HSE06 defect energies with PBEsol corrections predicts that Cu2O with Li impurities at 10^19.3 cm⁻³, grown at 700 °C under conditions corresponding to 1 on a scale from anion-poor (0) to anion-rich (1) has an acceptor level of 0.145 eV and a log10 of the solubility per cm³ of 21.40.
VASP (PBEsol with hybrid band edges) predicts that cubic GaN doped with magnesium to a concentration of 10^16 cm⁻³ and annealed at 1000 °C after growth at 1100 °C, anion share 1 and a hydrogen pressure of 10^0 bar (remark: hydrogen from H2 or its compound with the anion, whichever gives it the lower chemical potential) has an acceptor level of 0.127 eV.